DFT results

Crystal	System	Theory	Remark	ΔE‡ for 10 Å migration from the lowest-energy site [eV]
Ru interstitial in a-Hf2Si2O5N2	charge state +1, averaged over cells	r2SCAN+rVV10 on r2SCAN geometries	not checked against measurements; a learned potential made the glass; a lower path may be missing; an electronic state is unsure	2.30
an extra Cr atom in amorphous InGaZnO4	charge +3, mean over cells	r²SCAN	not checked against measurements; a learned potential made the glass	3.31
Ag interstitial in a-Ta2O5	charge state +1, averaged over cells	DD-PBE0 on r2SCAN geometries	not checked against measurements; a learned potential made the glass; a lower path may be missing	1.45
extra rhodium atom in a bond-switched, ordinary-density glassy SiO2 model	charge state 0, averaged over cells	PBEsol on r2SCAN geometries	not checked against measurements; the glass is a bond-switching model	1.46
an extra Co atom in amorphous ZrO2	charge +2, mean over cells	HSE06 on r2SCAN geometries	not checked against measurements; a learned potential made the glass; a lower path may be missing	2.91
Mo interstitial in a-SrTiO3	charge state 0, averaged over cells	r²SCAN	not checked against measurements; a learned potential made the glass; an electronic state is unsure; a saddle is unconfirmed	3.87
an extra Co atom in amorphous Sc2O3	charge 0, mean over cells	r2SCAN+rVV10 on r2SCAN geometries	not checked against measurements; a learned potential made the glass; a lower path may be missing	1.74
an extra Ni atom in organosilicate glass (SiCOH) with one methyl group to three Si	charge 0, mean over cells	r²SCAN	not checked against measurements; the glass is a bond-switching model	1.33